compound & system & method & remark & result \\
\hline
Si on Hf's site near the interface of orthorhombic Hf0.5Zr0.5O2(100) on amorphous SiO2 & 0.1 Å into the amorphous SiO2 from interface 1, at a site bonded to 6 O & TASK & one site in one model; includes a wider rearrangement of the stack; not converged with the cell's size; the same calculation in HSE06 missed its lab check & spacing of the (q/q−1) and (q+1/q) charge transition levels, U_eff = ε(q/q−1) − ε(q+1/q), at q = -1 -1.37 eV \\
substitutional nitrogen (N_O) near the interface in an amorphous Al2O3-on-InGa3Zn2O8 stack, both layers amorphous & mixed Al/Ga/Zn coordination (1/1/1), 0.2 Å inside a-InGa3Zn2O8 from interface 1 & HISS & one site in one model; a nearby site is lower; a lower state of another sort isn't counted; includes a wider rearrangement of the stack; not converged with the cell's size; an unsure charge correction; its depth differs with its charge; the same calculation in HSE06 missed its lab check & spacing of the (q/q−1) and (q+1/q) charge transition levels, U_eff = ε(q/q−1) − ε(q+1/q), at q = +4 1.04 eV \\
near-interface V_Al, SiO2 on the polar faces of Al0.25Ga0.75N & interface 1 (SiO2 against metal-polar (0001) Al0.25Ga0.75N), 5.9 Å into Al0.25Ga0.75N, bonded to 4 N & hybrid DFT (HSE06) & one site in one model; a broken-symmetry spin state; this method missed its lab check & spacing of the (q/q−1) and (q+1/q) charge transition levels, U_eff = ε(q/q−1) − ε(q+1/q), at q = 0 0.54 eV \\
O vacancy near the interface of HfO2/SiO2 on Si(001) (model 2) & 3.1 Å into amorphous HfO2 from interface 3 (the second SiO2/HfO2 interface), site bonded to 3 Hf & hybrid DFT (HSE06) & one site in one model; a nearby site is lower; a lower state of another sort isn't counted; includes a wider rearrangement of the stack; not converged with the cell's size; a lower structure may be missing; this method missed its lab check & spacing of the (q/q−1) and (q+1/q) charge transition levels, U_eff = ε(q/q−1) − ε(q+1/q), at q = +1 0.42 eV \\